Relaxed structures from a DFT study of Rh(EtCp)(CO)2 adsorbed on Rh(111) precovered with 5.7 NH per nm²

They can include metastable forms and reference structures, such as a clean host or a free molecule. Learned potentials proposed many of the starting structures, and made any amorphous part.

A slab (C9H18N9O2Rh101), relaxed in rev-vdW-DF2 with the first 50 atoms held:
139
Lattice="13.4753 0 0 -6.7377 11.67 0 0 0 27.5" pbc="T T F"
Rh 0 1.556 6
Rh 2.695 1.556 6
Rh 5.39 1.556 6
Rh 8.085 1.556 6
Rh 10.78 1.556 6
Rh -1.347 3.89 6
Rh 1.348 3.89 6
Rh 4.043 3.89 6
Rh 6.738 3.89 6
Rh 9.433 3.89 6
Rh -2.695 6.224 6
Rh 0 6.224 6
Rh 2.695 6.224 6
Rh 5.39 6.224 6
Rh 8.085 6.224 6
Rh -4.043 8.558 6
Rh -1.347 8.558 6
Rh 1.348 8.558 6
Rh 4.043 8.558 6
Rh 6.738 8.558 6
Rh -5.39 10.892 6
Rh -2.695 10.892 6
Rh 0 10.892 6
Rh 2.695 10.892 6
Rh 5.39 10.892 6
Rh 1.348 0.778 8.2
Rh 4.043 0.778 8.2
Rh 6.738 0.778 8.2
Rh 9.433 0.778 8.2
Rh 12.128 0.778 8.2
Rh 0 3.112 8.2
Rh 2.695 3.112 8.2
Rh 5.39 3.112 8.2
Rh 8.085 3.112 8.2
Rh 10.78 3.112 8.2
Rh -1.347 5.446 8.2
Rh 1.348 5.446 8.2
Rh 4.043 5.446 8.2
Rh 6.738 5.446 8.2
Rh 9.433 5.446 8.2
Rh -2.695 7.78 8.2
Rh 0 7.78 8.2
Rh 2.695 7.78 8.2
Rh 5.39 7.78 8.2
Rh 8.085 7.78 8.2
Rh -4.043 10.114 8.2
Rh -1.347 10.114 8.2
Rh 1.348 10.114 8.2
Rh 4.043 10.114 8.2
Rh 6.738 10.114 8.2
Rh 1.344 2.335 10.32
Rh 9.427 2.337 10.325
Rh 0.005 9.336 10.341
Rh -0.001 0.005 10.403
Rh 2.685 0.003 10.377
Rh 5.387 0.006 10.381
Rh 8.086 0.002 10.38
Rh 10.778 0 10.355
Rh 4.037 2.344 10.379
Rh 6.737 2.347 10.38
Rh 12.112 2.325 10.419
Rh 0.001 4.664 10.354
Rh 2.709 4.676 10.381
Rh 5.388 4.671 10.354
Rh 8.058 4.669 10.402
Rh 10.778 4.666 10.372
Rh -4.044 7.003 10.361
Rh -1.353 7.011 10.389
Rh 1.343 6.999 10.395
Rh 4.044 7.002 10.357
Rh 6.728 6.993 10.404
Rh -2.69 9.333 10.382
Rh 2.687 9.34 10.369
Rh 5.383 9.331 10.366
Rh 8.083 9.331 10.356
Rh 5.374 1.56 12.547
Rh 4.066 3.922 12.512
Rh 9.406 3.87 12.529
Rh 0.026 1.601 12.575
Rh 2.72 1.591 12.617
Rh 8.015 1.55 12.61
Rh -1.335 3.907 12.597
Rh 1.395 3.92 12.601
Rh -0.007 6.18 12.601
Rh 2.68 6.202 12.62
Rh 8.107 6.25 12.554
Rh 4 8.513 12.568
Rh -1.294 8.602 12.574
Rh 6.697 8.572 12.555
Rh 2.692 10.921 12.563
Rh -2.693 10.958 12.585
Rh -0.017 10.951 12.607
Rh 10.812 1.585 12.739
Rh -2.688 6.221 12.732
Rh -3.987 8.55 12.737
Rh 1.339 8.57 12.745
Rh -5.374 10.878 12.749
Rh 5.384 10.9 12.684
Rh 6.733 3.912 12.815
Rh 5.444 6.266 12.757
N 1.352 2.365 13.819
N 9.342 2.396 13.797
N -1.289 5.404 13.888
N 9.355 6.945 13.904
N 2.733 7.736 13.872
N -0.06 9.434 13.868
N 6.683 10.036 13.869
N -3.907 10.162 13.899
N 3.984 11.61 13.867
C 7.058 4.132 14.715
C 5.686 6.541 14.66
H 1.311 2.348 14.846
H 9.25 2.511 14.816
Rh 5.094 4.602 14.919
H -1.256 5.38 14.914
H 9.291 6.888 14.929
H 2.821 7.748 14.896
H -0.125 9.465 14.893
H 6.664 9.921 14.89
H -3.886 10.183 14.926
H 3.932 11.604 14.894
H 6.266 1.231 15.242
H 2.106 4.474 15.322
H 3.441 2.105 15.438
O 5.989 7.356 15.473
O 7.905 4.068 15.553
C 3.716 3.026 15.947
C 3.014 4.267 15.885
H 4.978 0.424 16.157
C 5.947 0.939 16.257
H 6.677 0.21 16.639
C 3.769 5.226 16.632
C 4.892 3.207 16.754
H 3.512 6.274 16.773
C 5.86 2.148 17.185
C 4.915 4.574 17.179
H 6.854 2.61 17.302
H 5.686 5.035 17.791
H 5.556 1.821 18.197

A slab (C9H18N9O2Rh101), relaxed in rev-vdW-DF2 with the first 50 atoms held:
139
Lattice="13.4753 0 0 -6.7377 11.67 0 0 0 27.5" pbc="T T F"
Rh 0 1.556 6
Rh 2.695 1.556 6
Rh 5.39 1.556 6
Rh 8.085 1.556 6
Rh 10.78 1.556 6
Rh -1.347 3.89 6
Rh 1.348 3.89 6
Rh 4.043 3.89 6
Rh 6.738 3.89 6
Rh 9.433 3.89 6
Rh -2.695 6.224 6
Rh 0 6.224 6
Rh 2.695 6.224 6
Rh 5.39 6.224 6
Rh 8.085 6.224 6
Rh -4.043 8.558 6
Rh -1.347 8.558 6
Rh 1.348 8.558 6
Rh 4.043 8.558 6
Rh 6.738 8.558 6
Rh -5.39 10.892 6
Rh -2.695 10.892 6
Rh 0 10.892 6
Rh 2.695 10.892 6
Rh 5.39 10.892 6
Rh 1.348 0.778 8.2
Rh 4.043 0.778 8.2
Rh 6.738 0.778 8.2
Rh 9.433 0.778 8.2
Rh 12.128 0.778 8.2
Rh 0 3.112 8.2
Rh 2.695 3.112 8.2
Rh 5.39 3.112 8.2
Rh 8.085 3.112 8.2
Rh 10.78 3.112 8.2
Rh -1.347 5.446 8.2
Rh 1.348 5.446 8.2
Rh 4.043 5.446 8.2
Rh 6.738 5.446 8.2
Rh 9.433 5.446 8.2
Rh -2.695 7.78 8.2
Rh 0 7.78 8.2
Rh 2.695 7.78 8.2
Rh 5.39 7.78 8.2
Rh 8.085 7.78 8.2
Rh -4.043 10.114 8.2
Rh -1.347 10.114 8.2
Rh 1.348 10.114 8.2
Rh 4.043 10.114 8.2
Rh 6.738 10.114 8.2
Rh 8.08 0 10.35
Rh -1.346 2.335 10.346
Rh -0.003 4.674 10.338
Rh -5.387 9.334 10.334
Rh 2.7 -0.001 10.36
Rh 5.395 0.006 10.372
Rh 10.776 0 10.36
Rh 1.344 2.335 10.384
Rh 4.038 2.341 10.367
Rh 6.748 2.34 10.381
Rh 9.43 2.33 10.376
Rh -2.691 4.671 10.373
Rh 2.693 4.685 10.376
Rh 5.385 4.67 10.367
Rh 8.07 4.657 10.364
Rh -1.353 7.008 10.38
Rh 1.337 6.992 10.381
Rh 4.059 7.005 10.369
Rh 6.726 6.999 10.409
Rh 9.429 7.001 10.368
Rh -2.693 9.338 10.393
Rh 0.004 9.334 10.398
Rh 2.694 9.344 10.36
Rh 5.395 9.343 10.367
Rh -6.722 11.659 10.37
Rh 5.38 1.616 12.504
Rh 4.017 3.898 12.532
Rh 6.691 8.569 12.549
Rh -0.016 1.527 12.592
Rh 2.692 1.606 12.589
Rh 8.109 1.591 12.572
Rh 10.797 1.615 12.603
Rh -1.325 3.879 12.584
Rh 1.398 3.874 12.581
Rh 9.458 3.863 12.606
Rh 2.735 6.235 12.623
Rh 8.095 6.182 12.577
Rh 1.411 8.526 12.586
Rh -4.089 8.559 12.574
Rh 4.07 8.597 12.607
Rh 2.691 10.911 12.6
Rh 5.349 10.898 12.616
Rh -2.721 6.245 12.705
Rh -0.004 6.202 12.727
Rh -1.329 8.583 12.679
Rh -5.384 10.898 12.732
Rh -2.675 10.936 12.708
Rh 0.034 10.919 12.71
Rh 6.722 3.839 12.788
Rh 5.456 6.233 12.761
N 8.175 0.095 13.85
N 12.101 0.789 13.841
N 0.045 4.529 13.836
N 2.745 7.799 13.847
N 8.024 9.222 13.821
N 2.708 0.134 13.879
N 9.382 5.392 13.855
N -1.367 7.046 13.9
N -1.328 10.135 13.908
C 5.886 6.442 14.639
C 6.951 3.777 14.706
H 7.981 9.116 14.843
H 2.693 0.118 14.907
H 8.247 0.154 14.873
H 12.107 0.796 14.867
H -0.045 4.468 14.859
Rh 5.076 4.579 14.903
H 9.303 5.348 14.879
H -1.376 7.033 14.928
H 2.73 7.817 14.873
H -1.328 10.132 14.936
H 5.655 1.098 15.292
H 2.111 4.918 15.299
H 3.008 2.393 15.477
O 7.737 3.467 15.545
O 6.328 7.186 15.456
C 2.973 4.59 15.873
C 3.459 3.253 15.965
H 4.35 0.442 16.311
C 5.371 0.856 16.331
C 3.871 5.432 16.604
H 6.042 0.065 16.699
H 3.795 6.511 16.714
C 4.653 3.261 16.766
C 5.456 2.085 17.23
C 4.895 4.615 17.166
H 6.505 2.401 17.335
H 5.729 4.956 17.775
H 5.109 1.824 18.247

A slab (C9H18N9O2Rh101), relaxed in rev-vdW-DF2 with the first 50 atoms held:
139
Lattice="13.4753 0 0 -6.7377 11.67 0 0 0 27.5" pbc="T T F"
Rh 0 1.556 6
Rh 2.695 1.556 6
Rh 5.39 1.556 6
Rh 8.085 1.556 6
Rh 10.78 1.556 6
Rh -1.347 3.89 6
Rh 1.348 3.89 6
Rh 4.043 3.89 6
Rh 6.738 3.89 6
Rh 9.433 3.89 6
Rh -2.695 6.224 6
Rh 0 6.224 6
Rh 2.695 6.224 6
Rh 5.39 6.224 6
Rh 8.085 6.224 6
Rh -4.043 8.558 6
Rh -1.347 8.558 6
Rh 1.348 8.558 6
Rh 4.043 8.558 6
Rh 6.738 8.558 6
Rh -5.39 10.892 6
Rh -2.695 10.892 6
Rh 0 10.892 6
Rh 2.695 10.892 6
Rh 5.39 10.892 6
Rh 1.348 0.778 8.2
Rh 4.043 0.778 8.2
Rh 6.738 0.778 8.2
Rh 9.433 0.778 8.2
Rh 12.128 0.778 8.2
Rh 0 3.112 8.2
Rh 2.695 3.112 8.2
Rh 5.39 3.112 8.2
Rh 8.085 3.112 8.2
Rh 10.78 3.112 8.2
Rh -1.347 5.446 8.2
Rh 1.348 5.446 8.2
Rh 4.043 5.446 8.2
Rh 6.738 5.446 8.2
Rh 9.433 5.446 8.2
Rh -2.695 7.78 8.2
Rh 0 7.78 8.2
Rh 2.695 7.78 8.2
Rh 5.39 7.78 8.2
Rh 8.085 7.78 8.2
Rh -4.043 10.114 8.2
Rh -1.347 10.114 8.2
Rh 1.348 10.114 8.2
Rh 4.043 10.114 8.2
Rh 6.738 10.114 8.2
Rh 0.001 -0.001 10.323
Rh 1.345 2.328 10.348
Rh 1.344 7.006 10.347
Rh 5.391 9.342 10.348
Rh 2.689 0.005 10.374
Rh 4.061 2.333 10.36
Rh 6.739 2.336 10.359
Rh 9.43 2.333 10.356
Rh 12.13 2.328 10.378
Rh -2.696 4.67 10.364
Rh 0.004 4.662 10.374
Rh 2.695 4.676 10.358
Rh 5.392 4.67 10.396
Rh 8.086 4.667 10.386
Rh -4.043 7.007 10.367
Rh -1.346 7.02 10.408
Rh 4.045 7.001 10.39
Rh 6.743 7.004 10.361
Rh -5.388 9.331 10.394
Rh -2.707 9.338 10.376
Rh -0.001 9.329 10.395
Rh 2.684 9.325 10.377
Rh -1.349 11.667 10.372
Rh 1.328 11.651 10.401
Rh 4.046 11.667 10.357
Rh 9.46 3.876 12.505
Rh -2.724 10.918 12.527
Rh 2.746 1.55 12.599
Rh 5.411 1.525 12.578
Rh -0.022 1.565 12.6
Rh 10.793 1.595 12.604
Rh -1.318 3.831 12.607
Rh 1.364 3.822 12.595
Rh 3.995 3.918 12.598
Rh 2.697 6.229 12.592
Rh -4.055 8.576 12.59
Rh 1.374 8.589 12.583
Rh 4.047 8.632 12.587
Rh 6.722 8.576 12.592
Rh -5.359 10.892 12.594
Rh 2.731 10.881 12.607
Rh 5.414 10.914 12.602
Rh 8.105 1.546 12.689
Rh 6.721 3.851 12.679
Rh -2.682 6.206 12.694
Rh 0.016 6.195 12.662
Rh 8.118 6.205 12.713
Rh 5.364 6.222 12.753
Rh -1.356 8.577 12.803
Rh -0.006 10.861 12.801
N 0.032 0.008 13.817
N 9.524 0.76 13.843
N 1.415 7.045 13.813
N 6.69 2.271 13.874
N 2.7 3.093 13.854
N -1.332 5.341 13.863
N 6.759 5.393 13.903
N -4.022 7.084 13.878
N 5.353 7.902 13.852
C -1.155 8.385 14.725
C 0.203 10.82 14.738
H -0.011 0.018 14.844
H 1.412 7.088 14.841
H 9.477 0.681 14.867
H 6.681 2.228 14.902
H 2.666 3.144 14.879
H -1.292 5.414 14.887
H 6.762 5.383 14.931
H -3.992 7.11 14.906
H 5.365 7.957 14.878
Rh -1.752 10.3 14.914
H 2.853 0.827 15.184
H -4.756 9.959 15.399
O -0.873 7.601 15.582
O 1.003 11.04 15.594
C 3.316 0.049 15.786
C -3.887 10.378 15.902
C 4.522 0.159 16.544
H 5.123 1.06 16.658
C -2.972 9.676 16.75
H -3.032 8.625 17.027
C -1.941 10.566 17.176
H 0.044 10.843 17.9
H -0.577 9.2 18.069
C -0.855 10.263 18.16
C -1.285 10.571 19.601
H -1.549 11.633 19.716
H -2.164 9.975 19.888
H -0.473 10.344 20.308

A slab (C9H18N9O2Rh101), relaxed in rev-vdW-DF2 with the first 50 atoms held:
139
Lattice="13.4753 0 0 -6.7377 11.67 0 0 0 27.5" pbc="T T F"
Rh 0 1.556 6
Rh 2.695 1.556 6
Rh 5.39 1.556 6
Rh 8.085 1.556 6
Rh 10.78 1.556 6
Rh -1.347 3.89 6
Rh 1.348 3.89 6
Rh 4.043 3.89 6
Rh 6.738 3.89 6
Rh 9.433 3.89 6
Rh -2.695 6.224 6
Rh 0 6.224 6
Rh 2.695 6.224 6
Rh 5.39 6.224 6
Rh 8.085 6.224 6
Rh -4.043 8.558 6
Rh -1.347 8.558 6
Rh 1.348 8.558 6
Rh 4.043 8.558 6
Rh 6.738 8.558 6
Rh -5.39 10.892 6
Rh -2.695 10.892 6
Rh 0 10.892 6
Rh 2.695 10.892 6
Rh 5.39 10.892 6
Rh 1.348 0.778 8.2
Rh 4.043 0.778 8.2
Rh 6.738 0.778 8.2
Rh 9.433 0.778 8.2
Rh 12.128 0.778 8.2
Rh 0 3.112 8.2
Rh 2.695 3.112 8.2
Rh 5.39 3.112 8.2
Rh 8.085 3.112 8.2
Rh 10.78 3.112 8.2
Rh -1.347 5.446 8.2
Rh 1.348 5.446 8.2
Rh 4.043 5.446 8.2
Rh 6.738 5.446 8.2
Rh 9.433 5.446 8.2
Rh -2.695 7.78 8.2
Rh 0 7.78 8.2
Rh 2.695 7.78 8.2
Rh 5.39 7.78 8.2
Rh 8.085 7.78 8.2
Rh -4.043 10.114 8.2
Rh -1.347 10.114 8.2
Rh 1.348 10.114 8.2
Rh 4.043 10.114 8.2
Rh 6.738 10.114 8.2
Rh 0 0.001 10.333
Rh 2.683 0.005 10.386
Rh 5.388 0.008 10.37
Rh 8.084 -0.001 10.388
Rh 10.782 0 10.366
Rh 1.343 2.328 10.36
Rh 4.049 2.336 10.366
Rh 6.738 2.335 10.352
Rh 9.431 2.333 10.357
Rh 12.128 2.33 10.388
Rh -2.694 4.669 10.363
Rh -0.001 4.668 10.384
Rh 2.691 4.675 10.363
Rh 5.388 4.665 10.389
Rh 8.083 4.664 10.37
Rh -4.041 7.006 10.352
Rh -1.346 7.008 10.393
Rh 1.341 7.004 10.351
Rh 4.035 7.002 10.368
Rh 6.738 6.998 10.364
Rh -2.713 9.337 10.37
Rh 0.006 9.333 10.359
Rh 2.687 9.335 10.382
Rh 5.388 9.342 10.352
Rh 8.075 9.339 10.4
Rh 9.425 3.9 12.5
Rh -0.036 1.577 12.608
Rh 2.751 1.556 12.62
Rh 5.411 1.582 12.608
Rh 10.76 1.6 12.613
Rh 1.361 3.833 12.602
Rh -1.338 3.857 12.617
Rh 6.727 3.95 12.609
Rh 4.024 3.955 12.622
Rh 2.68 6.242 12.602
Rh 5.373 6.216 12.636
Rh 8.085 6.189 12.614
Rh 6.709 8.544 12.598
Rh -4.09 8.568 12.62
Rh -1.359 8.624 12.585
Rh 1.383 8.589 12.605
Rh 4.051 8.622 12.601
Rh -5.351 10.89 12.615
Rh -2.725 10.93 12.641
Rh -0.016 10.858 12.6
Rh 2.699 10.88 12.629
Rh 5.401 10.912 12.606
Rh 8.077 1.561 12.716
Rh -2.679 6.229 12.695
Rh 0.006 6.231 12.702
N 0.022 0.01 13.81
N 2.714 3.111 13.849
N 9.378 7.019 13.831
N 5.347 7.798 13.838
N 9.487 0.76 13.867
N 6.685 2.419 13.854
N -1.343 5.369 13.889
N 1.412 7.066 13.853
N -1.372 10.146 13.854
H -0.013 0.025 14.836
H 9.516 0.783 14.893
H 6.644 2.426 14.88
H 2.684 3.118 14.875
H -1.325 5.378 14.915
H 9.337 6.954 14.866
H 1.476 7.093 14.878
H 5.303 7.855 14.862
H -1.341 10.126 14.88
H 7.499 8.149 15.428
H -4.378 9.9 15.661
H 6.141 5.891 15.992
O 9.152 3.204 16.192
H -3.028 8.979 16.347
C 7.409 7.687 16.412
C 9.05 4.3 16.546
C -3.772 9.76 16.57
C 6.693 6.495 16.713
H -3.237 10.704 16.752
Rh 8.852 6.05 17.15
C -2.781 6.212 17.26
O -1.623 6.288 17.285
C 8.047 8.126 17.617
C -4.616 9.378 17.785
H -5.321 10.2 18.011
C 6.796 6.248 18.136
H 6.334 5.424 18.673
C 7.619 7.25 18.689
H -3.98 9.274 18.679
H 7.912 7.345 19.731

A slab (C9H18N9O2Rh101), relaxed in rev-vdW-DF2 with the first 50 atoms held:
139
Lattice="13.4753 0 0 -6.7377 11.67 0 0 0 30" pbc="T T F"
Rh 0 1.556 6
Rh 2.695 1.556 6
Rh 5.39 1.556 6
Rh 8.085 1.556 6
Rh 10.78 1.556 6
Rh -1.347 3.89 6
Rh 1.348 3.89 6
Rh 4.043 3.89 6
Rh 6.738 3.89 6
Rh 9.433 3.89 6
Rh -2.695 6.224 6
Rh 0 6.224 6
Rh 2.695 6.224 6
Rh 5.39 6.224 6
Rh 8.085 6.224 6
Rh -4.043 8.558 6
Rh -1.347 8.558 6
Rh 1.348 8.558 6
Rh 4.043 8.558 6
Rh 6.738 8.558 6
Rh -5.39 10.892 6
Rh -2.695 10.892 6
Rh 0 10.892 6
Rh 2.695 10.892 6
Rh 5.39 10.892 6
Rh 1.348 0.778 8.2
Rh 4.043 0.778 8.2
Rh 6.738 0.778 8.2
Rh 9.433 0.778 8.2
Rh 12.128 0.778 8.2
Rh 0 3.112 8.2
Rh 2.695 3.112 8.2
Rh 5.39 3.112 8.2
Rh 8.085 3.112 8.2
Rh 10.78 3.112 8.2
Rh -1.347 5.446 8.2
Rh 1.348 5.446 8.2
Rh 4.043 5.446 8.2
Rh 6.738 5.446 8.2
Rh 9.433 5.446 8.2
Rh -2.695 7.78 8.2
Rh 0 7.78 8.2
Rh 2.695 7.78 8.2
Rh 5.39 7.78 8.2
Rh 8.085 7.78 8.2
Rh -4.043 10.114 8.2
Rh -1.347 10.114 8.2
Rh 1.348 10.114 8.2
Rh 4.043 10.114 8.2
Rh 6.738 10.114 8.2
Rh 0 0.002 10.333
Rh 2.683 0.006 10.383
Rh 5.388 0.008 10.369
Rh 10.782 0 10.365
Rh 1.342 2.328 10.36
Rh 4.049 2.337 10.364
Rh 6.74 2.335 10.352
Rh 9.43 2.334 10.358
Rh 12.126 2.33 10.391
Rh -2.694 4.672 10.366
Rh -0.002 4.669 10.385
Rh 2.69 4.676 10.362
Rh 5.389 4.663 10.386
Rh 8.083 4.666 10.371
Rh -4.04 7.006 10.355
Rh -1.348 7.006 10.4
Rh 1.339 7.004 10.353
Rh 4.036 7.002 10.369
Rh 6.74 6.997 10.364
Rh -2.713 9.337 10.37
Rh 0.006 9.332 10.36
Rh 2.69 9.332 10.386
Rh 5.389 9.341 10.355
Rh 8.077 9.34 10.395
Rh 1.346 11.669 10.389
Rh 9.423 3.903 12.499
Rh -0.037 1.582 12.61
Rh 2.75 1.559 12.618
Rh 5.409 1.584 12.604
Rh 10.758 1.602 12.616
Rh 1.358 3.835 12.604
Rh -1.342 3.863 12.614
Rh 4.023 3.957 12.617
Rh 6.726 3.952 12.603
Rh 2.679 6.243 12.599
Rh 5.372 6.219 12.628
Rh 8.087 6.194 12.623
Rh 6.712 8.545 12.593
Rh -4.092 8.572 12.613
Rh -1.36 8.626 12.585
Rh 1.384 8.59 12.605
Rh 4.058 8.619 12.618
Rh -5.352 10.894 12.608
Rh -2.725 10.934 12.638
Rh -0.016 10.86 12.6
Rh 2.7 10.88 12.624
Rh 5.4 10.913 12.605
Rh 8.075 1.563 12.726
Rh -2.697 6.243 12.728
Rh 0.001 6.233 12.71
N 0.023 0.01 13.803
N 2.716 3.113 13.847
N 5.372 7.788 13.844
N 9.487 0.752 13.871
N 6.676 2.426 13.853
N -1.35 5.368 13.895
N 1.414 7.067 13.852
N 9.347 7.052 13.866
N -1.376 10.15 13.853
H 0.003 0.013 14.83
H 9.514 0.728 14.898
H 6.61 2.446 14.878
H 2.694 3.118 14.873
H -1.34 5.353 14.922
H 1.494 7.096 14.876
H 9.283 7.097 14.892
H 5.388 7.808 14.869
H -1.353 10.137 14.879
H 9.959 3.113 15.638
H 9.657 4.856 15.64
C 9.529 3.936 16.23
H 8.445 3.764 16.328
H -2.187 4.186 17.481
C 10.201 4.047 17.607
H -2.426 6.874 17.997
H 10.072 3.103 18.159
C 9.645 5.182 18.412
C -3.336 6.517 18.477
C 8.459 5.166 19.216
C 9.206 7.338 19.219
H 7.836 4.291 19.393
H -4.163 8.402 19.416
C 8.16 6.507 19.661
H 7.308 6.805 20.266
Rh 10.123 5.744 20.609
C -1.763 6.339 21.357
O -0.764 6.702 21.813
C 9.898 4.603 22.051
O 9.758 3.885 22.947
